* SnCo7 [Fm-3m], on the lattice of Rh7Sn: r2SCAN net magnetic moment 1.57 μB/atom
* NiOBr [Pmmn]: r2SCAN+rVV10+SOC net magnetic moment 0.34 μB/atom
* UCu2Sn2 [P4/nmm]: HSE06 net magnetic moment 0.59 μB/atom
* Co2PtCu4 [P1]: r2SCAN net magnetic moment 0.56 μB/atom
* Pd9Fe7 [I4/mmm]: r2SCAN (remark: not the ground state) net magnetic moment 0.28 μB/atom
* NbTi2Te4 [C2/m]: HSE06 net magnetic moment 0.48 μB/atom
* CrLi2RbO4 [I-42m], spins alternating (110) planes: HSE06 net magnetic moment 0.00 μB/atom
* MnHfO4 [P21/c]: PBEsol net magnetic moment 0.00 μB/atom
* PdMnFe2 [Fm-3m], at 15 GPa: PBEsol+SOC net magnetic moment 1.81 μB/atom
* PdCo2Pt [P3m1]: HSE06 net magnetic moment 1.14 μB/atom
* Co2PdPt2Mn [P4mm]: HSE06 net magnetic moment 1.48 μB/atom
* alpha-Fe2O3 [R-3c]: M06-SX net magnetic moment 2.00 μB/atom; vs experiment: saturation moment per atom = 0.002 μB (α (hematite), in a saturating field, along perpendicular to [111], weak ferromagnetic moment of canted antiferromagnet)
* Mn6S4SeTe [Cm], on the lattice of Cd6S4SeTe: r2SCAN+rVV10 net magnetic moment 2.50 μB/atom
* CrLa2MgO6 [R-3]: LDA net magnetic moment 0.20 μB/atom
* CaFeIrGe2 [I-4m2]: HSE06 net magnetic moment 0.64 μB/atom
* CuCdO2 [I-42d]: r2SCAN net magnetic moment 0.25 μB/atom